Calculated properties

Compound; System; Method; Remark; Result
GaAs; V_Ga center, net spin 3 μB at charge 0 and 2 μB at charge -1; r2SCAN; "the spin is unsure; such energies were too low in their lab check"; "vertical emission energy for recombination of a conduction band electron with the defect in charge state 0 0.69 eV; E_opt (vertical), hole photoionization to the valence band from charge 0 0.27 eV"
(101) surface of α-cristobalite SiO2 with a single-silanol density of 4.9 nm⁻²; "C atom (in C3H7AlO; bonded to 3 H and C; one of 2 alike) of the adsorbed product of the step O-AlMe(OiPr)* + H → O-Al(OiPr)* + CH4 (earlier: AlMe2(OiPr) monomer binds at O-H and loses Me as CH4), coverage 0.61 per nm²"; r2SCAN+rVV10; the product may have lower forms; "C–H bond length 1.09 Å; interatomic distance between bonded C atoms 1.52 Å; height relative to the topmost heavy atom of the surface before adsorption 1.4 Å"
Ag-doped Σ5 (210)[001] symmetric tilt grain boundary of bcc Mo; one solute atom per 0.89 nm²; r2SCAN; only its sign was checked against measurements; "Rice-Wang strengthening energy per solute atom (positive = strengthening, negative = embrittling), solute left at its as-cleaved site -0.39 eV; change in the Griffith work of interfacial separation due to the solute (solute left at the site where cleavage finds it) -0.07 J m⁻²"
a vacancy of Pb at the 180° domain wall on (110) in tetragonal PbTiO3; with a and b clamped to SrTiO3, charge -2, defect at (0, 0, 0) of the non-polar parent's cell, one defect per 91 Å² of wall; r2SCAN on r2SCAN+rVV10 geometries; "not checked against measurements; uncorrected for its images' field, which can attract the wall"; "domain-wall binding energy of the defect (positive = bound) 0.109 eV; energy difference between the two domains (absolute value) 0.000 eV"
Si2Cl6 adsorbed on hydroxylated monoclinic HfO2(-111), with 2.3 terminal OH and 2.3 bridging OH per nm²; coverage 0.76 per nm², reacted: split into Si2Cl5 (on Hf and O) and Cl (on Hf), 1 Si-Cl bond opened; RPBE-D3//r2SCAN+rVV10; "not checked against measurements; other products may be lower"; ΔE_ads, reactive, from the gas phase (exothermic < 0) -2.03 eV
the gas-phase dissociative electron attachment e⁻ + ZrCl(OMe)2 → Zr(OMe)2⁻ + Cl; -; CCSD(T)//ωB97X-D3(BJ); not checked against measurements; 0 K thermochemical threshold energy 4.73 eV
amorphous phase of Hf2Si2O5N2; reaction Si-O + H2O → Si-OH + H-O of one molecule with one Si-O bond, mean over 3 typical bonds; r2SCAN+rVV10; "barely checked against measurements; a learned potential made the glass; probably about 0.2 eV too low, to judge by coupled cluster on molecules; the search is unsure in glasses with a metal; at some sites the attacked bond doesn't fully break; a higher saddle may lie on the way; includes the molecule's move from another atom, where it may react more easily; at some sites a higher saddle may lie on the way"; E_TS − E(lowest state of the molecule beside the bond) 2.09 eV
Zr-O bond breaking by H2O, with assistance from NH3, in the water-solvated Zr(OH)3-OZr(OH)3 cluster model of ZrO2; 3 further explicit waters, etchant at 1 mol/L, hydrolysis; ωB97M-V/SMD//B3LYP-D4; "this method missed its lab check; includes the metal's uptake of water; the metal may hold too few waters; forms with a further bridge, which can be much lower, were left out"; "G_rel of the reactant complex (RC) at 25 °C, with the infinitely separated reactants set to zero -64.8 kJ mol⁻¹; Gibbs free energy of the product complex relative to the separated reactants at 25 °C -15.7 kJ mol⁻¹"